[r2SCAN+rVV10] one Mg atom on free-standing monolayer 1H-WSe2 with two neighbouring Se vacancies in the upper face, where it lands from above (remark: this method missed its lab check): signed height from the midplane of the layer, positive above = 2.03 Å
[r2SCAN+rVV10] isolated Hf atom on defective free-standing ML GaS (one V_S, upper face), at its deepest site (remark: a lower state that displaces an atom of the sheet isn't counted): signed height from the midplane of the layer, positive above = 0.13 Å, QB(Hf) = 1.33 e, shortest Hf-S distance = 2.72 Å